{"formula": "BiBa2KO", "sg": "P4/mmm, #123", "xc": "PBEsol", "remark": "without LO-TO splitting", "highest zone-center phonon frequency [cm⁻¹]": 270}
{"formula": "Al2In2P3As", "sg": "P-4m2, #115", "xc": "HSE12s", "remark": "without LO-TO splitting", "highest zone-center phonon frequency [cm⁻¹]": 430}
{"formula": "Sn2SiGe5", "sg": "Cm, #8", "case": "ε_biax = +3% in the (001) plane, all other strains zero", "xc": "PET-MAD-S 1.6 (machine-learned potential)", "remark": "without LO-TO splitting", "highest zone-center phonon frequency [cm⁻¹]": 349}
{"formula": "CrTa5", "sg": "C2/m, #12", "xc": "PBEsol", "remark": "without LO-TO splitting", "highest zone-center phonon frequency [cm⁻¹]": 231}